DFT-PBEsol gives Al₃NPAs in Imm2 a transverse speed of sound in a polycrystal of 3.916 km/s and an elastic Debye temperature of 505.3 K.
PET-MAD-S 1.6 (machine-learned potential) predicts that Sc₂SeS₂ in Fdd2 has a transverse speed of sound in a polycrystal of 3.373 km/s and an elastic Debye temperature of 394.4 K.
PET-MAD-S 1.6 (machine-learned potential) gives InAl3P2Sb2 in Amm2 a transverse speed of sound in a polycrystal of 2.795 km/s and an elastic Debye temperature of 313.1 K.
SevenNet-0 (machine-learned potential) predicts that ZrTiCo₂Si₂ in Imma has a transverse speed of sound in a polycrystal of 2.568 km/s and an elastic Debye temperature of 355.6 K.
HSE12s gives Ba₂Bi₂O₂Te₂S in C2/m a transverse speed of sound in a polycrystal of 1.780 km/s and an elastic Debye temperature of 193.3 K.
DFT-PBEsol predicts that Al5Sb3Se3 in Pmm2 has a transverse speed of sound in a polycrystal of 2.160 km/s and an elastic Debye temperature of 235.8 K.
DFT-PBEsol predicts that Cu₂ZnSiS₂Te₂ in C2 has a transverse speed of sound in a polycrystal of 2.420 km/s and an elastic Debye temperature of 290.5 K.
HISS predicts that Cd2PbS2Te in Imm2 has a transverse speed of sound in a polycrystal of 1.295 km/s and an elastic Debye temperature of 139.9 K.